DFT results

amorphous In<sub>2</sub>O<sub>3</sub>, In atom (bonded to 5 O; 2.77 Å from the defect) at an O vacancy holding two H (charge +2; as one H on metal and a hydroxyl; the missing O was bonded to 4 In; nearest metals In at 2.1 Å, In at 2.1 Å, In at 2.4 Å, In at 2.6 Å and In at 3.5 Å)
functional: r2SCAN
remark: not checked against measurements; a learned potential made the glass; without the cell's charged background, about 0.2 eV higher per unit of positive charge; with the core hole its sign may differ
initial-state In 1s core-level shift (CLS) from the mean In binding energy in the defect-free film: 0.81 eV
initial-state In 1s core-level binding energy shift relative to the same atom in the defect-free structure: 0.46 eV

pristine TiN(100), surface Ti atom (bonded to 5 N, and to Si of the adsorbate; level with the adsorbate-free surface's top heavy atom) beside the adsorbed product of the step Si2H6 → SiH3* + SiH3*, θ = 0.86 nm⁻²
functional: PBEsol ΔSCF on r2SCAN+rVV10 geometries
remark: its lab check passed, but had no case like this; its calibration, in a metal, may not carry over; the product may have lower forms
Ti 2p3/2 core-level binding energy (CLBE, Fermi-level reference, aligned to one measured peak): 454.65 eV

a-GaZnO (Ga:Zn = 5:1), Ga atom (bonded to 4 O; 3.39 Å from the defect) at an O vacancy holding one H (charge +1; as H on metal; the missing O was bonded to 3 Ga; nearest metals Ga at 1.7 Å, Ga at 2.3 Å, Ga at 2.5 Å, Ga at 2.9 Å and Ga at 3.3 Å)
functional: HSE06 on r2SCAN geometries
remark: such values missed their lab check; a learned potential made the glass; the sign means little, as η is near 1
⁷¹Ga C_Q: -11.9 MHz

Zr on W's site in amorphous W50Si20N30, mean over sites
functional: PBEsol on r2SCAN geometries
remark: not checked against measurements; a learned potential made the glass
E<sub>f</sub> of the substitutional defect relative to bulk Zr and bulk W: -1.55 eV

polar Pca2₁ ZrO<sub>2</sub> containing Zn on 3.12% of cation sites together with compensating O-site vacancies on 1.56% of O sites, ε = 0% (biaxial), (001) film, Zr<sub>31</sub>ZnO<sub>63</sub> SQS supercell, uniform P reversal, oxygen moving across the cation planes via a Pbcm structure
functional: HSE06 on r2SCAN+rVV10 geometries
computed bandgap (at the transition state): 4.8 eV

Cl diffusion along the Σ11 (113)[1-10] symmetric tilt grain boundary in fcc Cu
functional: r2SCAN
remark: this method missed its lab check
segregation energy from the energetically most favorable site in bulk copper (negative if exothermic): -0.50 eV

the reaction Ni(tmeda)(CH3)Cl* → Ni(tmeda)Cl* + CH3* on Al-terminated NiAl(100), tmeda: tetramethylethylenediamine
functional: harmonic transition-state theory on optB88-vdW//rev-vdW-DF2
remark: the same calculation in rev-vdW-DF2 missed its lab check on barriers; the saddle has no imaginary mode on a rigid slab
log10 of the reverse rate constant in s⁻¹ at 300 °C, per site at unit coverages: -0.8

HI* → H* + I* step on Si-terminated Mo<sub>3</sub>Si(110) carrying a preadsorbed iodine density of 6.7 per nm², A = 1.35 nm²
functional: r2SCAN+rVV10//rev-vdW-DF2
remark: the same calculation in rev-vdW-DF2 missed its lab check on clean surfaces' barriers; any barrier to entering the layer is left out
energy of the activated complex relative to the reactant in the gas phase: 0.22 eV

cubic yttrium(III) oxide, point defect Hf<sub>Y</sub>, Y site, CN = 6 (O), d<sub>avg</sub> = 2.28 Å, M = 0 μB (q = +1), 1 μB (q = 0), metastable at q = +1
functional: HSE06
remark: the host also self-traps holes; such energies were too low in their lab check
vertical emission energy for radiative hole capture at charge state 0: 3.84 eV

HfO<sub>2</sub>:(Ca,Nb) in the polar Pca2₁ phase, on 3.12% and 6.25% of cation sites respectively, stress-free, one SQS (Hf<sub>29</sub>Nb<sub>2</sub>CaO<sub>64</sub>), homogeneous switching, polar layers become spacers and spacers become polar
functional: r2SCAN+rVV10
remark: another path to the same state is lower
average volume per cation in the transition-state structure: 35.28 Å³
computed bandgap (at the transition state): 4.0 eV

1e⁻ reduction of aqueous [Co(C<sub>2</sub>O<sub>4</sub>)(H<sub>2</sub>O)<sub>4</sub>]⁺, ligand, in any protonation state: oxalate
functional: ωB97M-V/SMD//B3LYP-D4 with no outer waters and a literature proton hydration energy
remark: this method missed its lab check; the method's mean absolute error on like measurements is 0.49 V
E⁰ vs. standard hydrogen electrode: 1.99 V

protonolysis reaction SiHCl(OCH<sub>3</sub>)<sub>2</sub>(g) + CH<sub>3</sub>OH(g) → SiH(OCH<sub>3</sub>)<sub>3</sub>(g) + HCl(g)
functional: transition-state theory with Eckart tunneling on r2SCAN-D4//ωB97X-D3(BJ)
remark: the same calculation in ωB97M-V missed its lab check on rates
log10 rate constant (cm3 molecule-1 s-1, 100 °C, high-P limit): -21.8
log10 rate constant (cm3 molecule-1 s-1, 200 °C, high-P limit): -20.4
log10 rate constant (cm3 molecule-1 s-1, 300 °C, high-P limit): -19.4
log10 rate constant (cm3 molecule-1 s-1, 400 °C, high-P limit): -18.7

amorphous In-Ga oxide (In:Ga = 1:5), O atom (bonded to 3 Ga; 1.71 Å from the defect) at interstitial H (charge +1; as a hydroxyl; nearest metals Ga at 2.2 Å, Ga at 2.5 Å, In at 2.6 Å, Ga at 2.8 Å and Ga at 3.0 Å)
functional: r2SCAN
remark: not checked against measurements; a learned potential made the glass; without the cell's charged background, about 0.2 eV higher per unit of positive charge; with the core hole its sign may differ
initial-state O 1s core-level shift (CLS) from the mean O binding energy in the defect-free film: 1.17 eV
initial-state O 1s core-level binding energy shift relative to the same atom in the defect-free structure: 0.35 eV

Hf on Si's site near the interface of pseudomorphic Si0.75Ge0.25 on Si(001), depth 2.0 Å in Si (interface 1), site coordinated by 4 Si
functional: HSE06
remark: one site in one model; one charge is only metastable; includes a wider rearrangement of the stack
trap energy E<sub>T</sub> − E<sub>V</sub> for the +2/0 transition, with respect to the Si<sub>0.75</sub>Ge<sub>0.25</sub> valence band: -0.27 eV
(+2/0) charge transition level below the CBM of Si<sub>0.75</sub>Ge<sub>0.25</sub>: 1.18 eV
E<sub>t</sub> − E<sub>v</sub> (+2/0), Si: -0.01 eV
trap level depth E<sub>c</sub> − E<sub>t</sub> for the +2/0 transition, relative to E<sub>c</sub> of silicon: 1.14 eV

HBr adsorbed on a free monolayer of MoSe2, coverage 0.66 per nm², intact
functional: ωB97M-V//r2SCAN+rVV10
remark: not checked against measurements
adsorption energy, negative when adsorption is favourable: -0.18 eV

Al<sub>2</sub>SiO<sub>5</sub>/GaN(0001), Ga dangling bond (backed by three N) (charge +1; 1.2 Å into the GaN from the interface at the Ga face (0001) of GaN; nearest its centre are Ga at 0.0 Å, N at 1.9 Å and N at 1.9 Å) in a stack
functional: PBEsol on HSE06 geometries
remark: atoms' shifts narrowly missed their lab check; one small model of the interface
defect-induced initial-state N 1s binding-energy shift averaged over 2 atoms 3.7 Å from the defect center: 0.36 eV

initial complex formed between InCl<sub>3</sub> and H<sub>2</sub>O<sub>2</sub> in the gas phase before protolytic cleavage to In(OOH)Cl<sub>2</sub> and HCl, multiplicity: singlet
functional: ωB97X-D3(BJ)
H–Cl distance (bond formed in the reaction): 2.28 Å
Mayer bond order for the hydrogen–chlorine bond established in the course of the reaction: 0.09

dissociation of adsorbed Al(N(CH<sub>3</sub>)<sub>2</sub>)(Cp) into adsorbed Al(N(CH<sub>3</sub>)<sub>2</sub>) and adsorbed Cp on the Al/Ir-terminated IrAl(110) surface
functional: harmonic transition-state theory on r2SCAN+rVV10//rev-vdW-DF2
remark: the same calculation in rev-vdW-DF2 missed its lab check on barriers; an adsorbate's ring lies on the surface, and has nearly left its metal
200 °C forward rate constant, log10(k/s⁻¹): 8.2
300 °C forward rate constant, log10(k/s⁻¹): 9.2
400 °C forward rate constant, log10(k/s⁻¹): 9.9

additional Be atom in F-doped silica glass (SiOF) with 7% F, net charge +2, Fermi energy at midgap, cell average over ground-state sites
functional: r2SCAN+rVV10 on r2SCAN geometries
remark: not checked against measurements; the glass is a bond-switching model
solution energy with bulk beryllium as the reference state: 1.28 eV
E<sub>sol</sub> vs. isolated Be atom: -2.60 eV

zero-bias MIM junction of FE Hf<sub>0.5</sub>Zr<sub>0.5</sub>O<sub>2</sub>(111) (Pca2_1) with Ru(0001) on both sides, 6 cation planes thick, ordered alloy, hcp Ru strained to fit the film, abrupt single-domain model, polarization counted from cubic fluorite, with W in place of the metal of the electrode's first plane at its top interface, at the bottom electrode
functional: TASK on r2SCAN+rVV10 geometries
remark: the same calculation in r2SCAN+rVV10 missed its lab check; includes any change in the interface's bonding
Φ<sub>n</sub>(P away from electrode) − Φ<sub>n</sub>(P toward electrode): -0.31 eV

orthorhombic iridium monosilicide in Pnma, point defect Ni<sub>Si</sub>, chemical-potential range limited by precipitation of the pure elements or by vacancies forming spontaneously, without other compounds as competing phases
functional: r2SCAN
remark: not checked against measurements
defect formation energy of dissolved Ni, Ir-rich chemical potentials, bulk Ni reference: 1.26 eV
defect formation energy of dissolved Ni, Si-rich chemical potentials, bulk Ni reference: 2.72 eV

cubic diamond (carbon), point defect Ga<sub>C</sub>, q = +1, S = 1, approx. C3v
functional: DD-PBE0 on HSE06 geometries
remark: such values missed their lab check; probably depends on the cell's size; not corrected for spin contamination
D<sub>SS</sub>: 1202 MHz
magnitude of the zero-field splitting parameter E (spin-spin contribution only): 0.00 MHz

cubic ruthenium monoaluminide in Pm-3m, solute Nb atoms, chemical-potential range limited by precipitation of the pure elements or by vacancies forming spontaneously, without other compounds as competing phases
functional: RPBE on r2SCAN geometries
remark: the same calculation in r2SCAN missed its lab check; this route is in doubt
equilibrium activation energy for diffusion by the Ru vacancy mechanism, relative to its most stable site (Ru-rich limit): 5.70 eV
equilibrium activation energy for diffusion by the Al vacancy mechanism, relative to its most stable site (Ru-rich limit): 5.71 eV
equilibrium activation energy for diffusion by the Ru vacancy mechanism, relative to its most stable site (Al-rich limit): 2.39 eV
equilibrium activation energy for diffusion by the Al vacancy mechanism, relative to its most stable site (Al-rich limit): 7.47 eV

a-GaZnO (Ga:Zn = 2:1), Ga atom (with a share of the trapped electrons; neighbours O at 1.89, 1.91 and 1.92 Å; nearest metal Ga at 2.55 Å; 1.58 Å from the defect) at an O vacancy holding one H (charge -1; as H on metal; the missing O was bonded to 3 Ga; nearest metals Ga at 1.6 Å, Ga at 1.7 Å, Ga at 2.2 Å, Zn at 3.3 Å and Ga at 3.5 Å)
functional: LAK on r2SCAN geometries
remark: such values missed their lab check; a learned potential made the glass; metals trap two of the electrons
⁷¹Ga C_Q: -22.4 MHz
electric field gradient asymmetry parameter: 0.39